Simulation summary

U4P3Se (space group Pmmm) / r2SCAN / largest spin moment within a sphere 2.33 μB
BaRhPuO6 (space group P-31c) / r2SCAN+U / largest spin moment within a sphere 1.56 μB
CsLaMnS3 (cesium lanthanum manganese sulfide) (space group Cmcm) / r2SCAN+rVV10 / largest spin moment within a sphere 4.04 μB
Ti-Co-Zn compound Ti2Co3Zn2 (space group R-3m) / r2SCAN / largest spin moment within a sphere 1.08 μB
CuFeAlO4 (copper iron aluminum oxide) (space group P2_1) / r2SCAN+U / largest spin moment within a sphere 3.78 μB / best other order less best altermagnet -1.7 meV per magnetic atom
NaCe2Se4 (sodium cerium selenide) (space group I-42d) / r2SCAN / largest spin moment within a sphere 0.74 μB / best other order less best altermagnet -16 meV per magnetic atom
Zn2MnTa2O8 (zinc manganese tantalum oxide) (space group C2/c) / r2SCAN+U / largest spin moment within a sphere 4.24 μB
MnAl2Te4 (manganese aluminum telluride) (space group Fd-3m) / r2SCAN+rVV10 / largest spin moment within a sphere 4.30 μB
RbMnBr3 (rubidium manganese bromide) (space group P6_3cm) / r2SCAN+U+rVV10 / largest spin moment within a sphere 4.53 μB / mean spin splitting in the top 1 eV of filled states 0.005 eV / mean spin splitting in the bottom 1 eV of empty states 0.004 eV / best other order less best altermagnet 0.0 meV per magnetic atom; vs experimental value: RbMnBr3 (CsNiCl3 type, P63/mmc): ordered moment 3.6 μB (for Mn, extrapolated to 0 K, neutron diffraction)
FeMnO12P3Ti (space group R3c) / r2SCAN+U / largest spin moment within a sphere 4.33 μB / mean spin splitting in the top 1 eV of filled states 0.009 eV / mean spin splitting in the bottom 1 eV of empty states 0.004 eV / best other order less best altermagnet 2.5 meV per magnetic atom
As2O6Rh (space group C2/m) / r2SCAN / largest spin moment within a sphere 0.71 μB
FeNbO4 (iron niobium oxide) (space group C2/m) / r2SCAN+U / largest spin moment within a sphere 3.93 μB
LiOsO3 (space group R-3c) / r2SCAN / largest spin moment within a sphere 1.04 μB / mean spin splitting in the top 1 eV of filled states 0.060 eV / mean spin splitting in the bottom 1 eV of empty states 0.067 eV / best other order less best altermagnet 116 meV per magnetic atom
Tl2U2SnSe6 (thallium uranium tin selenide) (space group C2/m) / r2SCAN+rVV10 / largest spin moment within a sphere 2.05 μB
AgPtIrO6 (silver platinum iridium oxide) (space group P-31c) / r2SCAN / largest spin moment within a sphere 0.72 μB
AlFeO6Te (space group P-31c) / r2SCAN+U / largest spin moment within a sphere 4.11 μB / mean spin splitting in the top 1 eV of filled states 0.014 eV / mean spin splitting in the bottom 1 eV of empty states 0.007 eV / best other order less best altermagnet 7.8 meV per magnetic atom
TlCuUSe4 (thallium copper uranium selenide) (space group P2_1/m) / r2SCAN+rVV10 / largest spin moment within a sphere 1.70 μB
CaYCo4Ge4 (calcium yttrium cobalt germanide) (space group P4/mmm) / r2SCAN / largest spin moment within a sphere 0.86 μB / mean spin splitting in the top 1 eV of filled states 0.058 eV / mean spin splitting in the bottom 1 eV of empty states 0.059 eV / largest spin polarisation of a current 11 %
AsCuO4Tl (space group C2/c) / r2SCAN+U / largest spin moment within a sphere 0.69 μB / best other order less best altermagnet 0.0 meV per magnetic atom
Sc-Mg-Co compound Sc4Mg3Co2 (space group P2/m) / r2SCAN / largest spin moment within a sphere 1.13 μB
CrGePO (space group P4/nmm) / r2SCAN / largest spin moment within a sphere 2.93 μB
V-Cr-Ga compound V3Cr2Ga (space group P4/mmm) / r2SCAN / largest spin moment within a sphere 1.57 μB
PdCrTaO6 (palladium chromium tantalum oxide) (space group P4_2nm) / r2SCAN+U / largest spin moment within a sphere 2.35 μB / best other order less best altermagnet -4.4 meV per magnetic atom
YFe4Ge6 (yttrium iron germanide) (space group I-42m) / r2SCAN / largest spin moment within a sphere 1.32 μB / best other order less best altermagnet -6.5 meV per magnetic atom